{"formula": "orthorhombic Y4SnSbN", "sg": "Cmcm", "xc": "r2SCAN+rVV10", "saturation magnetization [T]": 0.10, "spin polarization P at the Fermi energy [%]": 22}